{"formula": "wurtzite AlN", "sg": "P63mc", "case": "Ti on Al's site next to Y on Al's site, charge 0, spin 1/2, about Cs symmetry, nucleus: N with 3 Al at 1.90 to 1.92 Å, 1 Ti at 2.05 Å and 1 Y at 2.90 Å, 2.05 Å from the atom with the most spin", "xc": "DD-PBE0 on HSE06 geometries", "isotropic ¹⁴N hyperfine coupling a [MHz]": -2.59, "axial ¹⁴N hyperfine coupling b (A∥ = a + 2b) [MHz]": 1.54, "quadrupole coupling eQVzz/h of ¹⁴N [MHz]": -0.68, "net spin on the atom (in its Voronoi cell) [electrons]": 0.034}